Compound, Space group, System, Functional, Result, expt.
zinc ferrite, Fd-3m, -, PBEsol, heat of formation -1.34 eV atom⁻¹, formation enthalpy = -1171.6 kJ/mol (298 K)
Heusler MgNi2In, -, -, r2SCAN, decomposition energy (negative if stable) 16 meV/atom; total density of states (TDOS) at E_F 0.57 per eV per atom, -
LiCaYMg3N4, P3m1, -, HSE06, calculated E_g 3.21 eV, -
Mg3Ag2Si2, I-42d, -, r²SCAN+rVV10, theoretical density 4.52 g cm⁻³; decomposition energy (negative if stable) 148 meV/atom; energy of cohesion 3.07 eV atom⁻¹; total density of states (TDOS) at E_F 0.13 per eV per atom, -
orthorhombic strontium zirconate, Pnma, copper interstitial, "the study of a defect (r²SCAN, against HSE06's band edges)", "E_form (mid-gap Fermi level, growth conditions favoring the defect) 2.69 eV; formation energy of interstitial Cu at mid-gap, referenced to elemental Cu 2.69 eV", -
AlHfTaO6, Pbcn, -, r2SCAN, shear modulus G 132 GPa; E-modulus 337 GPa, -
SrCa2O3(001), I4/mmm, -, r2SCAN, E_surf 0.63 J/m2, -
Ruddlesden-Popper barium orthostannate, -, oxygen vacancy, the study of a defect in HSE06 (with r²SCAN's lattice and size correction), "E_C − E_D (HSE06) 1.60 eV; HSE06-calculated depth of the deepest anion vacancy defect level, measured from the nearer of the VBM and CBM 1.68 eV", -